- Pd₈CuIn₂ (100) (space group C2/m, monoclinic), 6.7 Å thin film: SevenNet-l3i5 (machine-learned potential) surface formation energy 1.23 J m-2
- AgCdInSe3 (space group Cm), (010) surface, 4.3 Å film: r²SCAN+SOC (remark: doubtful: it includes the strain energy of another functional's geometry) surface formation energy 0.29 J m-2
- MgScNi (space group P4/mmm), (110) surface, 4.5 Å film: DFT-PBEsol surface formation energy 1.22 J m-2
- La2PtGa (space group P21/m), (100) surface, 17.1 Å film: DFT-PBEsol surface formation energy 0.94 J m-2
- Cu₂Zn₃ (010) (space group Fdd2, orthorhombic), 9.2 Å thin film: DFT-HSE06 (remark: doubtful: it includes the strain energy of another functional's geometry) surface formation energy 1.27 J m-2
- Co₂CuAl₃ (101) (space group P4/mmm, tetragonal), 8.1 Å thin film: DFT-r2SCAN (remark: doubtful: the reference from which the result counts may be unsound) surface formation energy 2.30 J m-2
- Sr₂Ag₂In (010) (space group C2/c, monoclinic), 9.1 Å thin film: DFT-r2SCAN (remark: doubtful: it includes the strain energy of another functional's geometry) surface formation energy 0.75 J m-2
- Ti₂Se₃ (112̄0) (space group R3̄c, rhombohedral), 12.5 Å thin film: PET-OMAD-S (machine-learned potential) surface formation energy 0.79 J m-2
- ordered Cd₀.₄Zn₀.₆S₀.₈Se₀.₂ (100) (space group Imm2, orthorhombic), 3.9 Å thin film: DFT-r2SCAN surface formation energy 0.38 J m-2
- MoCo₈ (101) (space group I4/mmm, tetragonal), 12.7 Å thin film: BEEF-vdW (remark: doubtful: it includes the strain energy of another functional's geometry) surface formation energy 2.62 J m-2
- Pd₆AuIn₈ (112̄0) (space group R3̄, rhombohedral), 7.8 Å thin film: DFT-r2SCAN surface formation energy 1.13 J m-2
- potassium chromite (112̄0) (space group P6₃/mmc, hexagonal), 4.6 Å thin film: r²SCAN+rVV10 (remark: not the ground state; doubtful: it includes the strain energy of another functional's geometry) surface formation energy 1.55 J m-2
- Ti₂Ag (101) (space group I4/mmm, tetragonal), 11.3 Å thin film: PET-OMAD-S (machine-learned potential) surface formation energy 2.06 J m-2
- NbInS₂ (112̄0) (space group P6̄m2, hexagonal), 9.8 Å thin film: MACE-MPA-0 (machine-learned potential) surface formation energy 0.95 J m-2
- Li₂CaAg₂P₂ (112̄0) (space group R3̄m, rhombohedral), 10.6 Å thin film: DFT-r2SCAN surface formation energy 0.92 J m-2
- Zr₂PtGa₂ (100) (space group P4/mbm, tetragonal), 9.7 Å thin film: DFT-PBEsol surface formation energy 2.07 J m-2
- Y₃ScAl₄ (110) (space group P4/mmm, tetragonal), 4.9 Å thin film: DFT-r2SCAN surface formation energy 1.14 J m-2
- Ti₅Co₆Cu (001) (space group Immm, orthorhombic), 18.1 Å thin film: DFT-PBEsol surface formation energy 2.32 J m-2
- ordered In₀.₅Al₀.₅P₀.₅Sb₀.₅ (112̄0) (space group P3m1, trigonal), 8.5 Å thin film: r²SCAN+D3(BJ)+SOC (remark: doubtful: it includes the strain energy of another functional's geometry) surface formation energy 0.56 J m-2
- Hf₂PtNiSi₂ (112̄0) (space group R3m, rhombohedral), 8.3 Å thin film: r²SCAN+rVV10 surface formation energy 2.55 J m-2
- CoPdNi₃ (010) (space group Cm, monoclinic), 3.8 Å thin film: EAM (force field) surface formation energy 2.00 J m-2
- Li₄SrAs₂ (112̄0) (space group R3̄m, rhombohedral), 10.9 Å thin film: HISS (remark: doubtful: it includes the strain energy of another functional's geometry) surface formation energy 0.84 J m-2
- CaYO₄ (010) (space group Cm, monoclinic), 3.7 Å thin film: DFT (LDA) (remark: doubtful: it includes the strain energy of another functional's geometry) surface formation energy 1.21 J m-2
- SrCuGe (110) (space group I4₁md, tetragonal), 12.1 Å thin film: PET-OMat-S (machine-learned potential) surface formation energy 0.70 J m-2